First-principles data

Fe incorporated on the Ni sublattice (next to 8 Ni and 4 Ti) in Ge1 Ni6 Ti1 [P4/mmm, No. 123] (on 1 of 24 sublattice sites) was studied in PBEsol, where its lattice constant a equals 3.547 Å, its lattice constant c equals 7.071 Å, its mean distance from the doped site to its 12 nearest neighbours equals 2.511 Å and its change in volume per atom equals 0.148 %.
Zr incorporated on the Nb sublattice (site 2 of 2) in ordered Ta0.5Nb2.5Ir [P-4m2, No. 115] (on 1 of 20 sublattice sites) was studied in PBEsol, where its density of states within about 0.4 eV of the Fermi level equals 0.717 states/eV per atom.